First-principles data

formula; case; theory; remark; Fermi level relative to the conduction band minimum in the rigid-band model of the undoped host with the same number of electrons [eV]; electronic density of states at E_F from the undoped band structure, rigidly filled with the same number of conduction electrons [per eV per cm³]
Te-doped GaAlAs₂ (P-4m2, 1.4×10²¹ cm⁻³, 6.25% of As sites substituted); non-SOC calculation, ordered alloy host at its undoped r2SCAN lattice constants, periodic neutral impurity array; LAK on r2SCAN geometries; not checked against measurements; 0.498; 7.5e+21